{"formula": "carbon", "sg": "Fd-3m", "case": "Na at a substitutional site (Na_C), charge -1, spin 1, about C2v symmetry, nucleus: C with 3 C at 1.47 to 1.48 Å and 1 Na at 1.87 Å, with the most spin, mean of 2 alike", "xc": "PBEsol on HSE06 geometries", "remark": "not a gapped ground state in this method", "isotropic ¹³C hyperfine coupling a [MHz]": 18.7, "axial ¹³C hyperfine coupling b (A∥ = a + 2b) [MHz]": 25.5, "net spin on the atom (in its Voronoi cell) [electrons]": 0.405}